Computed values

crystal & symmetry & method & result \\
\hline
MgB2SiO6 & R-3 & PBEsol & V/N 8.2 Å³ per atom \\
Ra2ZnWO6 & Fm-3m & r²SCAN & formation energy from the elements -2.61 eV atom⁻¹ \\